With rev-vdW-DF2, we obtain for Sc(acac)3 adsorbed on Sc/Si-terminated ScSi(010) (axes c < a < b) (acac: acetylacetonate) (remark: this method missed its lab check on binding energies; the program warned about an electronic state) a harmonic free energy of adsorption at 10 Pa (200 °C) of -3.72 eV, a harmonic free energy of adsorption at 10 Pa (300 °C) of -3.34 eV and a harmonic free energy of adsorption at 10 Pa (400 °C) of -2.97 eV.
Calculations on Ru(CH3)Cp(CO)2 adsorbed on Ru(0001) with r2SCAN+rVV10//rev-vdW-DF2 (remark: the same calculation in rev-vdW-DF2 missed its lab check on binding energies) yield a harmonic free energy of adsorption at 10 Pa (200 °C) of -1.88 eV, a harmonic free energy of adsorption at 10 Pa (300 °C) of -1.57 eV and a harmonic free energy of adsorption at 10 Pa (400 °C) of -1.26 eV.